Crystal, Symmetry, Case, Functional, Remark, Result
HP2-SiS2, "P21/c, No. 14", -, PBEsol, -, theoretical widest gap near the Fermi level 2.527 eV; theoretical gap between filled and empty levels 2.527 eV
Cs1 Fe2 Se3, "Cmcm, No. 63", -, HISS, -, magnetic moment 1.04 μB per atom
Ga2 Ge2 O7 (010), "P21/c, No. 14", 14.6 Å film, r2SCAN+D3(BJ)-ATM, -, ionization energy 8.06 eV
Ba1 In1 P1, "P4/nmm, No. 129", -, PET-OMAD-S (machine-learned potential), without LO-TO splitting, highest zone-center phonon 315 cm⁻¹
Cs3 F1 H2, "Immm, No. 71", -, PBEsol, -, hole mass (harmonic mean over directions) 1.048 m_e; shear modulus (Hill average) 8.57 GPa; Young's modulus (Hill average) 21.32 GPa; Poisson's ratio (Hill average) 0.243; longitudinal speed of sound in a polycrystal 2.505 km/s
Ta3AlC2, P63/mmc, "Mg substituting for Al, 1 in 8", HSE06, -, substitution energy 0.96 eV
Ag1 Ga4 Ge3 Sr2, "C222, No. 21", "Al substituting for Ge (Al_Ge) (4-fold site), 1 in 9", SOGGA, -, substitution energy -0.10 eV
Ti3IrCo2, P-3m1, "Rh substituting for Co (site 2 of 3), 1 in 12", PBEsol, -, density of states within about 0.4 eV of the Fermi level 0.999 states/eV per atom; spin polarisation near the Fermi level 9.74 %; net spin moment of the cell 13.82 μB; largest spin moment on one atom 1.268 μB
Rb4KF5, "Immm, No. 71", "neutral K-on-Rb antisite (site 2 of 2), 30-atom host supercell", DD-RSH-CAM, -, theoretical widest gap near the Fermi level 11.97 eV; theoretical gap between filled and empty levels 11.97 eV
Ca3ZnAl3Sn2, P-62m, -, r2SCAN, -, volume 23.2 Å³ per atom
Ta2W2MoSi10, Fmm2, "neutral W vacancy (site 1 of 2), 45-atom cell, from the pure elements", r2SCAN+SOC, doubtful: it includes the strain energy of another functional's geometry, formation energy 4.13 eV
Al1 Ti2 Zn1, "P4/mmm, No. 123", "neutral C interstitial (C_i), 32-atom cell", PBEsol, "doubtful: the average over energy may be far from the value at the Fermi level itself, and can even change the other way", density of states within about 0.4 eV of the Fermi level 0.850 states/eV per atom
As1 C1 Nb1 Ti1 (11-20), "P-6m2, No. 187", 6.5 Å film, optB88-vdW, doubtful: it includes the strain energy of another functional's geometry, surface energy 2.40 J/m²
Ag1 F1 Po1 Ra1 (100), "P4/nmm, No. 129", 7.0 Å film, PET-MAD-S 1.6 (machine-learned potential), -, surface energy 0.51 J/m²
Al5 Mo1, "P6322, No. 182", "Zr substituting for Mo (Zr_Mo), 1 in 8", PET-MAD-S 1.6 (machine-learned potential), -, substitution energy 0.45 eV
Li1 O6 Pb2 Sc1, "R3, No. 146", "neutral O self-interstitial (O_i), 40-atom cell, from the pure elements", optB88-vdW, doubtful: it includes the strain energy of another functional's geometry, formation energy 0.99 eV